We ran r2SCAN+U on Cd3Ni3Sb4O16 (P21/c) (remark: the magnetic order is undecided) and found that its total magnetic moment per atom is 0.08 Bohr magnetons per atom.
When the ytterbium selenide YbSe2 (I4/mcm) is calculated with r²SCAN, the theoretical density is 7.83 g/cm3, the energy relative to the most stable decomposition products is 102 meV atom⁻¹ and the E_coh is 3.87 eV/atom.
When the magnesium manganese selenide Mg4MnSe5 (I-4) is calculated with r2SCAN+rVV10, with HSE06's ε∞, the highest optical phonon frequency for q → 0 including the nonanalytic term is 337 cm⁻¹.
We ran r²SCAN on Al5Sb3Te3 (Cm) (temperature: 300) and found that its phonon thermal conductivity along the c axis at 300 K from r2SCAN Boltzmann transport calculations is 6.73 W/(m·K).